rhombohedral ZnCuNiY (R3m) | BEEF-vdW | density of states within about 0.2 eV of the Fermi energy: 0.584 states/eV per atom | Fermi-surface average of vF: 5.128 10⁵ m/s
B33 TiNi, (001)-plane biaxial strain: -1.5%, cell clamped out of plane | GGA-PBEsol | density of states within about 0.2 eV of the Fermi energy: 0.675 states/eV per atom | Fermi-surface average of vF: 2.142 10⁵ m/s | ΔE vs. the undeformed cell: 6.732 meV per atom | avg. in-plane stress (+ = tension): -5.652 GPa
monoclinic CrNb6 (C2/m), uniaxially strained by -1% along [100] | r²SCAN | density of states within about 0.2 eV of the Fermi energy: 1.191 states/eV per atom | ΔE vs. the undeformed cell: 0.327 meV per atom | σ (uniaxial, tension positive): -1.042 GPa
hexagonal SnAuLa (P6_3mc), -2% isotropic strain within the (0001) plane | GGA-PBEsol (remark: doubtful: the average over energy may be far from the value at the Fermi level itself, and can even change the other way) | density of states within about 0.2 eV of the Fermi energy: 0.240 states/eV per atom
PdSnF6 (R-3), -0.75% biaxial strain in the (0001) plane | GGA-PBEsol | density of states within about 0.2 eV of the Fermi energy: 0.676 states/eV per atom | ΔE vs. the undeformed cell: 0.099 meV per atom | avg. in-plane stress (+ = tension): -0.072 GPa
fluorite-type Al2Pt (Fm-3m), uniaxially strained by -1.2% along [111] | HSE06 | density of states within about 0.2 eV of the Fermi energy: 0.335 states/eV per atom | Fermi-surface average of vF: 11.72 10⁵ m/s | ΔE vs. the undeformed cell: 1.512 meV per atom | σ (uniaxial, tension positive): -2.199 GPa
orthorhombic TaRu4Ti3 (Pmmm) | LAK | density of states within about 0.2 eV of the Fermi energy: 0.296 states/eV per atom
tetragonal ordered Zr0.5Hf0.5Ir3 (P4/mmm) | GGA-PBEsol | density of states within about 0.2 eV of the Fermi energy: 0.708 states/eV per atom | modulus of rigidity (Hill average): 167.2 GPa | VRH-averaged elastic modulus E: 423.6 GPa | stiffness matrix element C11: 562.7 GPa | stiffness matrix element C12: 112.1 GPa | stiffness matrix element C13: 231.4 GPa
LiPtGa (P63/mmc), on the lattice of ZrPtGa | r2SCAN+SOC | density of states within about 0.2 eV of the Fermi energy: 0.341 states/eV per atom
triclinic Al5Ge3 (P1) | LDA | density of states within about 0.2 eV of the Fermi energy: 0.276 states/eV per atom
GaRh3 (I4/mmm) | r2SCAN+rVV10 | density of states within about 0.2 eV of the Fermi energy: 0.710 states/eV per atom | Fermi-surface average of vF: 2.415 10⁵ m/s
orthorhombic Cu3CdRh2 (Cmmm) | GGA-PBEsol | density of states within about 0.2 eV of the Fermi energy: 1.003 states/eV per atom | modulus of rigidity (Hill average): 61.30 GPa | VRH-averaged elastic modulus E: 165.1 GPa | Poisson's ratio from the Hill-averaged bulk and shear moduli: 0.347 | longitudinal wave velocity of the polycrystalline aggregate: 4.971 km/s | polycrystalline shear wave velocity: 2.408 km/s
tetragonal Ag2Mn (P4/nmm), cell parameters taken from TiAg2 | optB88-vdW | density of states within about 0.2 eV of the Fermi energy: 0.448 states/eV per atom | spin polarization near the Fermi level: -10.51 % | highest spin moment of any atom: 3.374 μ_B
Heusler InPt2Sc | WC | density of states within about 0.2 eV of the Fermi energy: 0.455 states/eV per atom | Fermi-surface average of vF: 7.412 10⁵ m/s
tetragonal AlTiSc2C (P4/mmm) | rev-vdW-DF2 | density of states within about 0.2 eV of the Fermi energy: 0.485 states/eV per atom
tetragonal InAu2Pd (P4/mmm) | r²SCAN | density of states within about 0.2 eV of the Fermi energy: 0.396 states/eV per atom | Fermi-surface average of vF: 7.639 10⁵ m/s